{"compound": "gas-phase reaction HfCl4 + cyclo[OSiH2OSiH2] → Hf(OSiH2OSiH2Cl)Cl3", "system": "second reactant: a molecular model of a siloxane ring of two Si; surface modeled: silica", "method": "transition-state theory with Eckart tunneling on PBE0-D3(BJ)//ωB97X-D3(BJ)", "remark": "not checked against measurements; overstated, as the saddle lies below the reactants", "log10 of the rate constant in cm³ molecule⁻¹ s⁻¹ (100 °C, high-pressure limit)": -9.6, "log10 of the rate constant in cm³ molecule⁻¹ s⁻¹ (200 °C, high-pressure limit)": -9.6, "log10 of the rate constant in cm³ molecule⁻¹ s⁻¹ (300 °C, high-pressure limit)": -10.0, "log10 of the rate constant in cm³ molecule⁻¹ s⁻¹ (400 °C, high-pressure limit)": -10.5}
{"compound": "gas-phase formation of SiCl(CH3)2(OCHO) and CH4 from SiCl(CH3)3 and HCOOH by protonolysis", "method": "transition-state theory with Eckart tunneling on ωB97M-V//ωB97X-D3(BJ)", "remark": "this method missed its lab check on rates", "log10 of the rate constant in cm³ molecule⁻¹ s⁻¹ (100 °C, high-pressure limit)": -36.2, "log10 of the rate constant in cm³ molecule⁻¹ s⁻¹ (200 °C, high-pressure limit)": -31.8, "log10 of the rate constant in cm³ molecule⁻¹ s⁻¹ (300 °C, high-pressure limit)": -28.9, "log10 of the rate constant in cm³ molecule⁻¹ s⁻¹ (400 °C, high-pressure limit)": -26.8}
{"compound": "gas-phase reaction Mo(CO)5 + HOSiH2OSiH2OH → MoH(OSiH2OSiH2OH)(CO)5", "system": "second reactant: a molecular model of a pair of neighbouring silanols; surface modeled: silica", "method": "transition-state theory with Eckart tunneling on PBE0-D3(BJ)//ωB97X-D3(BJ)", "remark": "not checked against measurements; a proton relay through the neighboring OH wasn't searched, and can be far lower", "log10 of the rate constant in cm³ molecule⁻¹ s⁻¹ (100 °C, high-pressure limit)": -25.8, "log10 of the rate constant in cm³ molecule⁻¹ s⁻¹ (200 °C, high-pressure limit)": -23.7, "log10 of the rate constant in cm³ molecule⁻¹ s⁻¹ (300 °C, high-pressure limit)": -22.3, "log10 of the rate constant in cm³ molecule⁻¹ s⁻¹ (400 °C, high-pressure limit)": -21.2}
{"compound": "the gas-phase ligand exchange Pt(MeCp)(CH3)3 + Zn(C2H5)2 → Pt(C2H5)(MeCp)(CH3)2 + Zn(C2H5)(CH3)", "method": "transition-state theory with Eckart tunneling on PW6B95-D3(BJ)//ωB97X-D3(BJ)", "remark": "not checked against measurements; a far lower saddle may exist; another path may be far faster", "log10 of the rate constant in cm³ molecule⁻¹ s⁻¹ (100 °C, high-pressure limit)": -40.0, "log10 of the rate constant in cm³ molecule⁻¹ s⁻¹ (200 °C, high-pressure limit)": -35.2, "log10 of the rate constant in cm³ molecule⁻¹ s⁻¹ (300 °C, high-pressure limit)": -32.0, "log10 of the rate constant in cm³ molecule⁻¹ s⁻¹ (400 °C, high-pressure limit)": -29.7}
{"compound": "PtCl2(CO)2 + SiH2Cl2 → PtH(SiHCl2)Cl2(CO)2 (gas phase, oxidative addition)", "method": "transition-state theory with Eckart tunneling on PW6B95-D3(BJ)//ωB97X-D3(BJ)", "remark": "the same calculation in ωB97M-V missed its lab check on rates; may be far slower at low pressure", "log10 of the rate constant in cm³ molecule⁻¹ s⁻¹ (100 °C, high-pressure limit)": -28.5, "log10 of the rate constant in cm³ molecule⁻¹ s⁻¹ (200 °C, high-pressure limit)": -25.6, "log10 of the rate constant in cm³ molecule⁻¹ s⁻¹ (300 °C, high-pressure limit)": -23.7, "log10 of the rate constant in cm³ molecule⁻¹ s⁻¹ (400 °C, high-pressure limit)": -22.3}
{"compound": "gas-phase reaction MoH2Cp2 + C6H5OH → MoH(OC6H5)Cp2 + H2", "system": "second reactant: a molecular model of a phenolic hydroxyl; surface modeled: an oxidised carbon mask, or a resist", "method": "transition-state theory with Eckart tunneling on ωB97M-V//ωB97X-D3(BJ)", "remark": "not checked against measurements", "log10 of the rate constant in cm³ molecule⁻¹ s⁻¹ (100 °C, high-pressure limit)": -39.1, "log10 of the rate constant in cm³ molecule⁻¹ s⁻¹ (200 °C, high-pressure limit)": -34.1, "log10 of the rate constant in cm³ molecule⁻¹ s⁻¹ (300 °C, high-pressure limit)": -30.7, "log10 of the rate constant in cm³ molecule⁻¹ s⁻¹ (400 °C, high-pressure limit)": -28.4}
{"compound": "gas-phase reaction between VOCl3 and SiH4 yielding the addition product V(SiH3)(OH)Cl3", "method": "transition-state theory with Eckart tunneling on ωB97M-V//ωB97X-D3(BJ)", "remark": "not checked against measurements; may be far slower at low pressure", "log10 of the rate constant in cm³ molecule⁻¹ s⁻¹ (100 °C, high-pressure limit)": -36.6, "log10 of the rate constant in cm³ molecule⁻¹ s⁻¹ (200 °C, high-pressure limit)": -31.8, "log10 of the rate constant in cm³ molecule⁻¹ s⁻¹ (300 °C, high-pressure limit)": -28.6, "log10 of the rate constant in cm³ molecule⁻¹ s⁻¹ (400 °C, high-pressure limit)": -26.3}
{"compound": "abstraction reaction RhCl(PF3)2 + SiH3 → Rh(PF3)2 + SiH3Cl in the gas phase", "method": "transition-state theory with Eckart tunneling on r2SCAN-D4//ωB97X-D3(BJ)", "remark": "not checked against measurements; in ωB97M-V at 300 °C it's limited by collisions, so only an upper bound; part of the path wasn't followed, so the barrier may be higher; overstated, as the saddle lies below the reactants", "log10 of the rate constant in cm³ molecule⁻¹ s⁻¹ (100 °C, high-pressure limit)": -9.4, "log10 of the rate constant in cm³ molecule⁻¹ s⁻¹ (200 °C, high-pressure limit)": -9.3, "log10 of the rate constant in cm³ molecule⁻¹ s⁻¹ (300 °C, high-pressure limit)": -9.3, "log10 of the rate constant in cm³ molecule⁻¹ s⁻¹ (400 °C, high-pressure limit)": -9.3}
{"compound": "RhH(CO)3 + NH3 → RhH2(NH2)(CO)3 (gas phase, oxidative addition)", "method": "transition-state theory with Eckart tunneling on PBE0-D3(BJ)//ωB97X-D3(BJ)", "remark": "the same calculation in ωB97M-V missed its lab check on rates; may be far slower at low pressure", "log10 of the rate constant in cm³ molecule⁻¹ s⁻¹ (100 °C, high-pressure limit)": -34.4, "log10 of the rate constant in cm³ molecule⁻¹ s⁻¹ (200 °C, high-pressure limit)": -29.9, "log10 of the rate constant in cm³ molecule⁻¹ s⁻¹ (300 °C, high-pressure limit)": -27.0, "log10 of the rate constant in cm³ molecule⁻¹ s⁻¹ (400 °C, high-pressure limit)": -24.8}
{"compound": "the gas-phase abstraction SiHCl3 + NH2 → SiCl3 + NH3", "method": "transition-state theory with Eckart tunneling on r2SCAN-D4//ωB97X-D3(BJ)", "log10 of the rate constant in cm³ molecule⁻¹ s⁻¹ (100 °C, high-pressure limit)": -12.3, "log10 of the rate constant in cm³ molecule⁻¹ s⁻¹ (200 °C, high-pressure limit)": -12.3, "log10 of the rate constant in cm³ molecule⁻¹ s⁻¹ (300 °C, high-pressure limit)": -12.3, "log10 of the rate constant in cm³ molecule⁻¹ s⁻¹ (400 °C, high-pressure limit)": -12.3}
{"compound": "the gas-phase reaction Hf(N(CH3)2)3Cp + cyclo[NHSiH2NHSiH2] → Hf(cyclo[NSiH2NHSiH2])(N(CH3)2)3 + CpH", "system": "second reactant: a molecular model of a silazane ring of two Si; surface modeled: silicon nitride", "method": "transition-state theory with Eckart tunneling on PBE0-D3(BJ)//ωB97X-D3(BJ)", "remark": "not checked against measurements; a structure keeps a stray imaginary mode", "log10 of the rate constant in cm³ molecule⁻¹ s⁻¹ (100 °C, high-pressure limit)": -27.3, "log10 of the rate constant in cm³ molecule⁻¹ s⁻¹ (200 °C, high-pressure limit)": -25.0, "log10 of the rate constant in cm³ molecule⁻¹ s⁻¹ (300 °C, high-pressure limit)": -23.4, "log10 of the rate constant in cm³ molecule⁻¹ s⁻¹ (400 °C, high-pressure limit)": -22.3}
{"compound": "gas-phase reaction between RuOF4 and H2O yielding the addition product Ru(OH)2F4", "method": "transition-state theory with Eckart tunneling on PW6B95-D3(BJ)//ωB97X-D3(BJ)", "remark": "not checked against measurements; spin-contaminated; needs a change of spin, so may be far slower; may be far slower at low pressure", "log10 of the rate constant in cm³ molecule⁻¹ s⁻¹ (100 °C, triplet path, high-pressure limit)": -28.1, "log10 of the rate constant in cm³ molecule⁻¹ s⁻¹ (200 °C, triplet path, high-pressure limit)": -24.8, "log10 of the rate constant in cm³ molecule⁻¹ s⁻¹ (300 °C, triplet path, high-pressure limit)": -22.5, "log10 of the rate constant in cm³ molecule⁻¹ s⁻¹ (400 °C, triplet path, high-pressure limit)": -20.9}
{"compound": "gas-phase reaction NH3 + cyclo[OSiH2OSiH2OSiH2OSiH2] → NH2SiH2OSiH2OSiH2OSiH2OH", "system": "second reactant: a molecular model of a siloxane ring of four Si; surface modeled: silica", "method": "transition-state theory with Eckart tunneling on r2SCAN-D4//ωB97X-D3(BJ)", "remark": "not checked against measurements", "log10 of the rate constant in cm³ molecule⁻¹ s⁻¹ (100 °C, high-pressure limit)": -30.2, "log10 of the rate constant in cm³ molecule⁻¹ s⁻¹ (200 °C, high-pressure limit)": -26.7, "log10 of the rate constant in cm³ molecule⁻¹ s⁻¹ (300 °C, high-pressure limit)": -24.3, "log10 of the rate constant in cm³ molecule⁻¹ s⁻¹ (400 °C, high-pressure limit)": -22.6}
{"compound": "gas-phase reaction SiCl3(CH2CH2CH3) + SiH(NH2)3 → SiHCl2(CH2CH2CH3) + SiCl(NH2)3", "system": "second reactant: a molecular model of a hydride on nitride; surface modeled: silicon nitride", "method": "transition-state theory with Eckart tunneling on PW6B95-D3(BJ)//ωB97X-D3(BJ)", "remark": "not checked against measurements", "log10 of the rate constant in cm³ molecule⁻¹ s⁻¹ (100 °C, high-pressure limit)": -32.3, "log10 of the rate constant in cm³ molecule⁻¹ s⁻¹ (200 °C, high-pressure limit)": -28.9, "log10 of the rate constant in cm³ molecule⁻¹ s⁻¹ (300 °C, high-pressure limit)": -26.6, "log10 of the rate constant in cm³ molecule⁻¹ s⁻¹ (400 °C, high-pressure limit)": -25.0}
{"compound": "gas-phase reaction Al(CH3)3 + cyclo[OSiH2OSiH2OSiH2OSiH2] → Al(OSiH2OSiH2OSiH2OSiH2CH3)(CH3)2", "system": "second reactant: a molecular model of a siloxane ring of four Si; surface modeled: silica", "method": "transition-state theory with Eckart tunneling on PBE0-D3(BJ)//ωB97X-D3(BJ)", "remark": "not checked against measurements", "log10 of the rate constant in cm³ molecule⁻¹ s⁻¹ (100 °C, high-pressure limit)": -19.2, "log10 of the rate constant in cm³ molecule⁻¹ s⁻¹ (200 °C, high-pressure limit)": -18.5, "log10 of the rate constant in cm³ molecule⁻¹ s⁻¹ (300 °C, high-pressure limit)": -18.0, "log10 of the rate constant in cm³ molecule⁻¹ s⁻¹ (400 °C, high-pressure limit)": -17.6}
{"compound": "the gas-phase reaction Hf(CH3O)3Cp + SiH3OH → Hf(OSiH3)(CH3O)2Cp + CH3OH", "system": "second reactant: a molecular model of a lone silanol, in its smallest model; surface modeled: silica", "method": "transition-state theory with Eckart tunneling on PBE0-D3(BJ)//ωB97X-D3(BJ)", "remark": "not checked against measurements; overstated, as the saddle lies below the reactants", "log10 of the rate constant in cm³ molecule⁻¹ s⁻¹ (100 °C, high-pressure limit)": -12.7, "log10 of the rate constant in cm³ molecule⁻¹ s⁻¹ (200 °C, high-pressure limit)": -13.4, "log10 of the rate constant in cm³ molecule⁻¹ s⁻¹ (300 °C, high-pressure limit)": -13.8, "log10 of the rate constant in cm³ molecule⁻¹ s⁻¹ (400 °C, high-pressure limit)": -14.0}